Simulation summary

r²SCAN gives Ga3AlN2P2 (P3m1) (uniaxial strain ε = +0.75% along [11-20]) an electronic density of states near the Fermi level (within about 0.2 eV) of 0.059 states/eV per atom, an E_strained − E_unstrained of 0.402 meV atom⁻¹ and an applied uniaxial stress (σ > 0 for tension) of 1.100 GPa.
GGA-PBEsol gives cubic perovskite BaMoO3 (Pm-3m) (-3% uniaxial strain along [111]) an electronic density of states near the Fermi level (within about 0.2 eV) of 0.360 states/eV per atom, an E_strained − E_unstrained of 8.857 meV atom⁻¹ and an applied uniaxial stress (σ > 0 for tension) of -7.238 GPa.